- rhombohedral GaAl6As6Sb in R3m, under biaxial strain of -1.5% in the (0001) plane: PBE a 4.045 Å, lattice parameter c 70.92 Å, ρ_calc 3.981 g/cm³, mean NN distance 2.486 Å, shortest bond length from Al to its first coordination sphere 2.477 Å, maximum first-shell Al–neighbour separation r_max 2.579 Å
- trigonal TiWC in P3m1: PBEsol bulk modulus 257 GPa